First-principles data

L12 PtCu3, ε_[001] = +1.2%, uniaxial by LDA => volume 11.9 Å3/atom
ScGaN2 (space group P3m1), (0001)-plane biaxial strain: +1% by r2SCAN => volume 13.1 Å3/atom